When HfPd₅In₄ (P4/mmm, tetragonal) is calculated with PET-OMat-S (machine-learned potential), the heat of formation is -0.55 eV per atom.
When Sr₂SeI₂ (C2/m, monoclinic) is calculated with r2SCAN+D3(BJ), the incompressibility is 18 GPa.
We ran r²SCAN on the V_{In}× defect (site 1 of 3) in In₃Al₃P₄As₂ (P3m1, trigonal) (36-atom cell) (remark: doubtful) and found that its theoretical widest band gap in the vicinity of the Fermi level is 1.154 eV.
When the (1 0 0) surface plane of ScPd₇Ga₂ (I4/mmm, tetragonal) (8.0 Å film) is calculated with HSE, the theoretical band-gap energy is 0.00 eV.
We ran rev-vdW-DF2 on the As_{S} defect (site 3 of 3) in Hg₆S₅Te (C2, monoclinic) (1 in 15) (remark: doubtful: two programs disagree under rev-vdW-DF2) and found that its theoretical widest band gap in the vicinity of the Fermi level is 0.584 eV and its theoretical HOMO-LUMO gap is 0.000 eV.
We ran GGA-PBEsol on CrV₂WN₄ (P6̄m2, hexagonal) and found that its average DOS within approximately ±0.4 eV of the Fermi level is 0.497 states/eV per atom.
When a neutral Cs interstitial in Cs2BiCl5 (I4mm) (32-atom cell, from the pure elements) is calculated with GGA-PBEsol, the defect formation enthalpy ΔHf is -0.80 eV.
When Sc₄CuTe (P2₁/m, monoclinic) is calculated with HSE12s, the average DOS within approximately ±0.4 eV of the Fermi level is 0.709 states/eV per atom.